First-principles data

With EAM (force field), we obtain for Zr4Ti4CuAg3 (I4mm) (remark: doubtful: it relaxed to a cell whose proportions differ from the given one's by over 8%) a θD from elastic constants of 251.9 K.

With EAM (force field), we obtain for PdPt2Al (P4/mmm) a θD from elastic constants of 274.2 K.

Calculations on monoclinic Al2PdLa2 (C2/m, no. 12) with PBEsol yield a θD from elastic constants of 219.8 K.

Calculations on TaTiCo4Al10 (C2/m) with SevenNet-0 (machine-learned potential) yield a θD from elastic constants of 406.2 K.

Calculations on orthorhombic PdLaMg2 (Cmcm, no. 63) with r2SCAN yield a θD from elastic constants of 255.4 K.

With PBEsol, we obtain for monoclinic ThK4O4 (C2/m, no. 12) a θD from elastic constants of 248.7 K.

With PBEsol, we obtain for hexagonal PdBaP (P-6m2, no. 187) a θD from elastic constants of 242.8 K.

With r2SCAN, we obtain for monoclinic Cd2Mg2TeS3 (Cm, no. 8) a θD from elastic constants of 236.9 K.

With PBEsol, we obtain for monoclinic Zr2HfBa2O8 (C2/m, no. 12) a θD from elastic constants of 346.3 K.

With HSE06, we obtain for orthorhombic Pd2Rb3CsH4 (Amm2, no. 38) a θD from elastic constants of 149.9 K.

Calculations on orthorhombic SnTiZr2O8 (Pmma, no. 51) with rigid-ion Morse (force field) yield a θD from elastic constants of 665.2 K.

With PBEsol, we obtain for La3InSn3 (C2/m) a θD from elastic constants of 218.9 K.

Calculations on monoclinic Cd4Pt2Y3 (C2/m, no. 12) with PET-OMAD-S (machine-learned potential) yield a θD from elastic constants of 208.5 K.

Calculations on hexagonal Ga3AlCoRuSc3 (P-6, no. 174) with MACE-MPA-0 (machine-learned potential) yield a θD from elastic constants of 409.8 K.

Calculations on monoclinic Ca6SeTe4S (C2/m, no. 12) with PBEsol yield a θD from elastic constants of 282.6 K.

With PET-OMat-S (machine-learned potential), we obtain for monoclinic Ni8WMo (P2/m, no. 10) a θD from elastic constants of 351.4 K.

Calculations on MnV4PtC2 (Immm) with r2SCAN yield a θD from elastic constants of 581.5 K.

Calculations on rhombohedral Sr2AsCl (R-3m, no. 166) with LDA yield a θD from elastic constants of 250.9 K.

With PET-OMAD-S (machine-learned potential), we obtain for monoclinic Al2K2SeSTe2 (C2, no. 5) a θD from elastic constants of 193.1 K.

Calculations on Ag3Cu (R-3m) with PBEsol yield a θD from elastic constants of 255.6 K.

With PBEsol, we obtain for HfSnO4 (Cmmm) a θD from elastic constants of 494.7 K.

With HSE06, we obtain for orthorhombic AlV5 (Cmmm, no. 65) a θD from elastic constants of 494.5 K.

With PBEsol, we obtain for Sc6GeTe5 (C2/m) a θD from elastic constants of 294.8 K.

Calculations on orthorhombic Ga2CuPSeS (C2221, no. 20) with HSE06 yield a θD from elastic constants of 354.0 K.

Calculations on AgAuSn2Sb2 (P-4m2) with MACE-MPA-0 (machine-learned potential) yield a θD from elastic constants of 73.52 K.

Calculations on tetragonal InTa3 (P4/mmm, no. 123) with PBEsol yield a θD from elastic constants of 292.6 K.

With PBEsol, we obtain for tetragonal Cu2Pd3 (I4/mmm, no. 139) a θD from elastic constants of 320.5 K.

Calculations on monoclinic GaAlMgSe2Te2 (C2, no. 5) with HSE06 yield a θD from elastic constants of 222.9 K.

Calculations on orthorhombic AlNiLaMg (Cmc21, no. 36) with PBEsol yield a θD from elastic constants of 338.1 K.

Calculations on monoclinic Ga3InCo2Y4 (Cm, no. 8) with PET-OMat-S (machine-learned potential) yield a θD from elastic constants of 230.7 K.

Calculations on SnPb7S2Se4Te2 (I4/mmm) with PET-MAD-S 1.6 (machine-learned potential) yield a θD from elastic constants of 174.7 K.

With r2SCAN, we obtain for orthorhombic Zn3LaGe (Fmm2, no. 42) a θD from elastic constants of 342.3 K.